Relaxed structures from a DFT study of an ordered monolayer of the sulfonic acid C18H38O3S (R-SO3H → RSO3* + H*, R = octadecyl, H* on a surface anion) on bare rutile SnO2(110)

They can include metastable forms, forms that only their symmetry keeps from distorting, and reference structures, such as a clean host or a free molecule. Many lattices were held, and may come from another functional. Learned potentials proposed many of the starting structures, and made any amorphous part.

A slab (36 C, 76 H, 54 O, 2 S and 24 Sn atoms), relaxed in rev-vdW-DF2 with the first 36 atoms held:
192
Lattice="-9.0874 1.8329 0 1.2239 -7.3316 0 0 0 60" pbc="T T F"
O -0.701 -4.583 1
O -7.167 -0.917 1
O -4.546 0.916 1
Sn -2.011 -5.499 2.164
Sn 0.61 -3.666 2.164
Sn -5.856 0 2.164
O -5.841 -5.604 2.286
O -3.22 -3.771 2.286
O -7.269 -3.562 2.285
O -0.599 -1.938 2.286
O -4.648 -1.729 2.285
O -2.027 0.104 2.285
Sn -5.245 -3.666 2.57
Sn -2.623 -1.833 2.57
Sn -0.002 0 2.57
O -0.701 -4.583 3.616
O -7.167 -0.917 3.616
O -4.546 0.916 3.616
O -5.245 -3.666 4.556
O -2.624 -1.833 4.556
O -0.003 0 4.556
Sn -0.701 -4.582 5.634
Sn -7.167 -0.917 5.634
Sn -4.546 0.916 5.634
O -1.258 -6.576 5.745
O -2.765 -4.422 5.744
O -7.725 -2.91 5.745
O -0.144 -2.589 5.744
O -5.103 -1.077 5.745
O -6.61 1.077 5.744
Sn -6.555 -4.582 5.898
Sn -3.934 -2.749 5.898
Sn -1.313 -0.916 5.898
O -5.245 -3.666 7.166
O -2.623 -1.833 7.166
O -0.002 0 7.166
O -3.329 -6.398 7.765
O -0.707 -4.564 7.773
O -7.181 -0.908 7.77
Sn -2.01 -5.483 9.085
Sn 0.604 -3.662 9.102
O -7.312 -3.513 9.149
Sn -5.865 0.005 9.085
O -5.817 -5.647 9.192
O -3.188 -3.802 9.196
Sn -5.253 -3.654 9.237
O -0.573 -1.973 9.235
O -4.678 -1.667 9.163
O -2.063 0.156 9.197
Sn 1.218 -7.32 9.262
Sn -2.632 -1.823 9.268
O -3.306 -6.413 10.412
O -7.165 -0.942 10.441
O -0.692 -4.588 10.467
O 1.176 -7.234 11.331
O -5.292 -3.606 11.259
O -2.64 -1.829 11.354
O -6.651 1.087 12.39
Sn -3.367 -6.357 12.46
O -2.771 -4.4 12.5
O -5.1 -1.02 12.514
Sn -7.161 -0.893 12.517
Sn -0.728 -4.538 12.553
O -0.139 -2.548 12.626
Sn -1.334 -0.873 12.63
O -1.307 -6.533 12.701
Sn -6.532 -4.527 12.669
O -7.772 -2.848 12.699
Sn -4.004 -2.756 12.677
O -5.25 -3.67 13.945
O -2.644 -1.812 14.016
O -9.049 1.77 13.976
O -4.907 0.967 14.569
H 0.959 -6.766 14.736
O -0.982 -4.398 14.656
O -6.823 -0.655 14.673
H -3.096 -1.334 14.755
S -5.666 -0.017 15.421
O 0.778 -5.715 15.787
S -0.494 -4.983 15.972
O -4.777 -0.99 16.021
H -7.385 1.379 16.054
H -8.514 -1.118 16.241
H -4.057 -4.583 16.448
O -1.535 -5.73 16.636
H -1.956 -2.517 16.62
C -6.522 0.996 16.625
C -0.064 -3.539 16.919
C -4.517 -5.185 17.249
H -0.311 -0.801 17.299
H -6.293 -3.969 17.366
C -1.254 -2.742 17.443
H -6.887 0.276 17.377
H 0.557 -3.922 17.746
H -3.703 -5.566 17.885
H -4.307 -2.516 17.945
C -5.497 -4.318 18.05
C -0.752 -1.445 18.083
H -2.63 -0.378 18.13
H -1.808 -3.35 18.18
H 0.498 -6.125 18.644
H -6.637 -1.912 18.637
C -4.847 -3.101 18.71
H -5.997 -4.933 18.825
H 0.071 -1.686 18.787
C -1.817 -0.645 18.828
H -4.79 -0.342 19.246
C -0.008 -6.703 19.44
H -1.825 -5.542 19.409
C -5.881 -2.204 19.393
H -4.094 -3.431 19.452
H -2.265 -1.27 19.622
H 0.062 -3.957 19.952
C -5.305 -0.938 20.024
H -7.151 0.196 19.993
C -1.038 -5.818 20.137
H 0.786 -6.977 20.163
H -6.429 -2.785 20.16
H -4.072 -5.529 20.556
C -0.436 -4.55 20.744
C -6.359 -0.075 20.721
H -2.269 -3.404 20.758
H -4.522 -1.216 20.757
H -1.544 -6.397 20.933
C -4.568 -6.13 21.342
H -6.413 -5 21.342
H -0.387 -1.802 21.253
H 0.368 -4.83 21.453
C -1.459 -3.673 21.464
H -6.865 -0.674 21.503
H -4.547 -3.396 21.88
C -5.612 -5.273 22.057
C -0.865 -2.395 22.056
H -2.712 -1.271 22.081
H -4.992 0.93 22.06
H -1.943 -4.259 22.267
H 0.38 -6.981 22.577
C -5.031 -3.999 22.672
H -6.878 -2.873 22.698
H -0.05 -2.662 22.758
C -1.896 -1.532 22.783
H -7.327 1.458 22.847
H -5.001 -1.264 23.207
H -1.945 -6.461 23.402
H -4.222 -4.272 23.378
C -6.065 -3.141 23.401
C -1.317 -0.249 23.378
H -2.37 -2.128 23.586
H -0.081 -4.842 23.92
C -5.48 -1.863 24.005
H -7.323 -0.733 24.027
C -1.131 -6.727 24.107
H -0.501 -0.509 24.081
H -6.543 -3.741 24.2
H -5.474 0.886 24.56
C -0.554 -5.449 24.716
H -4.667 -2.132 24.708
C -6.515 -1.007 24.734
H -2.403 -4.327 24.762
H -2.833 0.001 24.902
H -0.529 -2.721 25.273
H 0.263 -5.718 25.414
C -5.938 0.267 25.353
H -7.806 1.35 25.41
C -1.586 -4.601 25.458
H -6.999 -1.611 25.524
H -4.738 -4.335 25.936
H -5.117 -0.002 26.045
C -1 -3.328 26.07
H -2.858 -2.22 26.12
C -6.981 1.093 26.104
H -2.058 -5.208 26.253
H -0.995 -0.594 26.573
C -5.211 -4.952 26.725
H -7.088 -3.886 26.716
H -0.182 -3.6 26.766
C -2.03 -2.474 26.811
H -7.438 0.469 26.896
H -5.273 -2.195 27.268
H -4.402 -5.201 27.44
C -6.282 -4.123 27.437
C -1.448 -1.184 27.39
H -3.309 -0.047 27.461
H -2.488 -3.071 27.623
C -5.743 -2.826 28.04
H -0.617 -1.437 28.075
C -2.478 -0.33 28.128
H -6.754 -4.736 28.227
H -0.806 -6.732 28.516
H -6.544 -2.236 28.514
H -4.979 -3.032 28.807
H -2.913 -0.877 28.981

A slab (18 C, 38 H, 35 O, 1 S and 16 Sn atoms), relaxed in rev-vdW-DF2 with the first 24 atoms held:
108
Lattice="5.2423 3.6658 0 -3.8451 5.4987 0 0 0 60" pbc="T T F"
O 0.697 4.582 1
O 3.318 6.415 1
Sn -0.614 3.666 2.164
Sn 2.007 5.498 2.164
O 0.594 1.937 2.285
O 3.216 3.77 2.285
O -1.823 5.394 2.286
O 0.799 7.226 2.286
Sn 2.619 1.833 2.57
Sn 5.24 3.666 2.57
O 0.697 4.582 3.616
O 3.318 6.415 3.616
O 2.619 1.833 4.556
O 5.24 3.666 4.556
Sn 0.696 4.582 5.634
Sn 3.317 6.415 5.634
O 0.139 2.589 5.745
O 2.76 4.421 5.745
O -1.367 4.743 5.744
O 1.254 6.576 5.744
Sn 1.308 0.917 5.898
Sn 3.93 2.749 5.898
O 2.619 1.833 7.166
O 5.24 3.666 7.166
O 0.71 4.583 7.765
O 3.316 6.401 7.771
Sn -0.611 3.666 9.067
Sn 2.009 5.497 9.107
O 0.571 1.989 9.186
O 3.179 3.808 9.216
O -1.784 5.348 9.154
Sn -3.842 5.5 9.237
O 0.829 7.178 9.194
Sn -1.224 7.322 9.279
O -1.909 2.775 10.444
O 0.665 4.589 10.431
O -3.8 5.499 11.263
O -1.223 7.266 11.373
O 2.75 4.412 12.41
Sn 0.706 4.589 12.491
Sn 3.33 6.395 12.516
O 1.268 6.561 12.523
Sn 0.128 8.273 12.619
O 0.146 2.617 12.663
O -1.329 4.708 12.733
Sn -2.57 6.374 12.716
O 1.369 9.136 13.945
O -1.195 7.341 14.036
O 3.175 6.041 14.63
H 2.277 2.432 14.728
O 1.031 4.722 14.659
S 2.123 5.375 15.486
H 0.896 7.338 15.533
C 1.368 6.746 16.333
O 2.689 4.42 16.409
H 0.026 0.262 16.504
H -1.968 4.095 16.453
H 0.588 6.317 16.982
C 2.389 7.597 17.093
C -3.48 5.283 17.44
H 0.415 2.569 17.48
H -1.614 6.371 17.583
H 4.696 3.298 18.047
H 2.732 7.066 17.999
C -2.537 6.226 18.181
C 0.663 2.087 18.447
H 0.56 4.826 18.587
H 2.484 3.211 18.746
H -0.306 1.931 18.964
H -2.214 5.771 19.138
C 1.531 3.029 19.276
C 0.85 4.366 19.552
H 0.742 7.143 19.633
H 2.666 5.512 19.797
H -0.099 4.193 20.098
H 1.794 2.544 20.237
C 1.716 5.343 20.343
C 1.029 6.683 20.599
H 4.789 3.972 20.669
H -2.397 4.164 20.86
H 0.077 6.51 21.139
H 2.001 4.885 21.309
C 1.888 7.663 21.394
C 1.204 9.005 21.64
H -0.34 2.609 21.786
H -2.239 6.505 21.933
H 4.084 3.335 22.157
H 2.163 7.206 22.364
C 0.652 0.81 22.463
C -0.055 2.133 22.744
H -0.18 4.898 22.827
H 1.748 3.289 23.053
H -1.007 1.93 23.275
H -2.913 5.831 23.42
C 0.782 3.111 23.567
C 0.081 4.447 23.803
H -0.022 7.214 23.801
H 1.883 5.603 24.115
H -0.883 4.267 24.319
H 1.039 2.649 24.54
C 0.907 5.444 24.615
C 0.208 6.792 24.797
H 2.014 7.965 25.14
H -0.77 6.63 25.288
H 1.14 5.01 25.607
C 1.028 7.796 25.605
H 4.366 3.273 25.677
H 1.206 7.432 26.63

A slab (18 C, 38 H, 35 O, 1 S and 16 Sn atoms), relaxed in rev-vdW-DF2 with the first 24 atoms held:
108
Lattice="-6.4663 3.6658 0 -5.2423 -3.6658 0 0 0 60" pbc="T T F"
O -7.167 -0.917 1
O -4.546 0.916 1
Sn -5.856 0 2.164
Sn -3.235 1.833 2.164
O -4.648 -1.729 2.285
O -9.686 -0.105 2.286
O -2.027 0.104 2.285
O -7.065 1.728 2.286
Sn -2.623 -1.833 2.57
Sn -0.002 0 2.57
O -7.167 -0.917 3.616
O -4.546 0.916 3.616
O -2.624 -1.833 4.556
O -0.003 0 4.556
Sn -7.167 -0.917 5.634
Sn -4.546 0.916 5.634
O -5.103 -1.077 5.745
O -9.231 -0.756 5.744
O -2.482 0.756 5.745
O -6.61 1.077 5.744
Sn -3.934 -2.749 5.898
Sn -1.313 -0.916 5.898
O -2.623 -1.833 7.166
O -0.002 0 7.166
O -7.186 -0.897 7.765
O -4.543 0.923 7.768
Sn -8.48 -1.824 9.097
Sn -5.863 0.006 9.07
Sn -2.63 -1.823 9.237
O -4.691 -1.68 9.166
O -9.664 -0.149 9.201
O -2.058 0.164 9.171
O -7.031 1.695 9.211
Sn -5.251 -3.654 9.28
O -7.15 -0.909 10.439
O -4.548 0.889 10.428
O -2.658 -1.785 11.265
O -5.268 -3.619 11.371
O -9.247 -0.745 12.433
Sn -7.201 -0.89 12.513
O -2.485 0.787 12.533
Sn -4.537 0.917 12.479
O -6.588 1.072 12.628
Sn -3.906 -2.696 12.682
O -5.159 -1.042 12.717
Sn -1.353 -0.93 12.66
O -2.619 -1.811 13.948
O -5.248 -3.657 14.042
O -4.453 1.301 14.596
O -7.489 -1.143 14.688
H -6.018 3.074 14.676
S -8.646 -1.701 15.475
H -2.069 0.061 15.783
H -4.367 -0.752 16.078
O -9.281 -0.721 16.321
C -2.753 0.613 16.447
C -3.883 -0.284 16.952
H -4.71 -2.896 17.182
H -2.174 1.091 17.256
H -8.95 1.798 17.433
H -4.649 0.323 17.467
C -3.365 -1.377 17.886
H -6.271 2.196 18.132
C -4.43 -2.442 18.151
H -5.344 -1.964 18.555
H -3.028 -0.929 18.841
H -9.431 -0.229 18.772
H -6.747 -0.13 19.135
C -10.425 0.123 19.1
C -6.137 2.598 19.157
H -7.138 2.934 19.488
H -4.652 1.136 19.743
H -10.29 0.541 20.117
C -5.65 1.481 20.079
H -7.213 -2.435 20.171
C -6.604 0.289 20.152
H -7.604 0.638 20.475
H -5.118 -1.156 20.781
C -6.121 -0.81 21.098
H -5.498 1.888 21.099
C -7.07 -2.006 21.184
H -2.423 -1.072 21.223
H -8.07 -1.659 21.507
H -5.581 -3.45 21.808
H -5.985 -0.382 22.111
C -1.337 0.565 22.133
C -2.285 -0.63 22.231
H -9.322 0.301 22.281
H -3.287 -0.282 22.546
H -7.256 1.613 22.878
H -6.433 -2.669 23.143
C -8.262 1.953 23.192
C -9.196 0.746 23.288
H -4.54 1.698 23.351
H -3.737 -2.583 23.599
H -7.693 -0.667 23.935
H -8.13 2.392 24.201
C -8.697 -0.328 24.253
H -4.958 -0.614 24.39
C -4.386 2.13 24.36
H -5.385 2.463 24.702
H -2.863 0.717 24.951
H -8.561 0.119 25.258
C -3.863 1.04 25.296
C -4.793 -0.169 25.386
H -5.779 0.117 25.785
H -4.38 -0.955 26.038
H -3.712 1.469 26.304

A slab (18 C, 38 H, 35 O, 1 S and 16 Sn atoms), relaxed in rev-vdW-DF2 with the first 24 atoms held:
108
Lattice="-6.4663 3.6658 0 -5.2423 -3.6658 0 0 0 60" pbc="T T F"
O -7.167 -0.917 1
O -4.546 0.916 1
Sn -5.856 0 2.164
Sn -3.235 1.833 2.164
O -4.648 -1.729 2.285
O -9.686 -0.105 2.286
O -2.027 0.104 2.285
O -7.065 1.728 2.286
Sn -2.623 -1.833 2.57
Sn -0.002 0 2.57
O -7.167 -0.917 3.616
O -4.546 0.916 3.616
O -2.624 -1.833 4.556
O -0.003 0 4.556
Sn -7.167 -0.917 5.634
Sn -4.546 0.916 5.634
O -5.103 -1.077 5.745
O -9.231 -0.756 5.744
O -2.482 0.756 5.745
O -6.61 1.077 5.744
Sn -3.934 -2.749 5.898
Sn -1.313 -0.916 5.898
O -2.623 -1.833 7.166
O -0.002 0 7.166
O -7.167 -0.923 7.764
O -4.549 0.931 7.764
Sn -8.478 -1.83 9.094
Sn -5.857 0.003 9.067
O -4.674 -1.677 9.182
O -9.646 -0.145 9.189
Sn -0.003 0.002 9.239
O -2.068 0.15 9.182
O -7.043 1.68 9.193
Sn -2.626 -1.83 9.283
O -7.139 -0.922 10.428
O -4.568 0.92 10.429
O -0.009 0.006 11.269
O -2.638 -1.822 11.374
Sn -7.145 -0.955 12.487
O -9.198 -0.736 12.478
O -2.511 0.744 12.489
Sn -4.557 0.959 12.492
Sn -3.984 -2.771 12.682
O -5.096 -1.023 12.677
O -6.609 1.031 12.661
Sn -7.747 2.763 12.674
O -0.025 0.002 13.948
O -2.655 -1.818 14.046
O -7.369 -1.135 14.644
O -4.288 1.234 14.631
H -8.805 1.263 14.773
S -8.556 -1.624 15.444
H -1.839 0.327 16.024
O -9.181 -0.519 16.14
H -4.168 -0.623 16.152
C -2.647 0.831 16.584
C -3.732 -0.144 17.043
H -4.495 -2.765 17.206
H -7.44 -2.252 17.406
H -4.549 0.409 17.541
H -8.748 1.985 17.535
C -3.193 -1.231 17.974
H -6.067 2.294 18.139
C -4.231 -2.334 18.189
H -5.158 -1.891 18.603
H -9.225 -0.139 18.754
H -2.889 -0.793 18.944
H -6.549 -0.033 19.142
C -10.212 0.213 19.108
C -5.931 2.694 19.164
H -6.93 3.042 19.491
H -4.457 1.23 19.777
H -10.054 0.611 20.13
C -5.46 1.578 20.095
H -7.009 -2.341 20.166
C -6.415 0.387 20.161
H -7.418 0.736 20.472
H -4.932 -1.053 20.81
C -5.942 -0.712 21.112
H -5.323 1.988 21.116
C -6.884 -1.914 21.182
H -2.208 -0.988 21.202
H -7.891 -1.575 21.49
H -5.392 -3.345 21.823
C -6.4 -3.007 22.134
H -5.824 -0.285 22.127
C -2.095 -0.546 22.212
H -9.086 0.369 22.246
H -3.107 -0.208 22.506
H -7.063 1.716 22.894
H -6.273 -2.577 23.147
C -8.081 2.041 23.183
C -9.001 0.822 23.253
H -4.296 1.758 23.315
H -10.023 1.145 23.527
H -7.5 -0.562 23.966
C -8.521 -0.238 24.244
H -7.981 2.48 24.195
C -4.192 2.204 24.325
H -4.703 -0.557 24.361
H -5.21 2.522 24.621
H -2.669 0.828 24.998
H -8.432 0.218 25.249
C -3.689 1.134 25.295
C -4.598 -0.092 25.357
H -5.61 0.18 25.7
H -4.204 -0.86 26.042
H -3.592 1.577 26.304
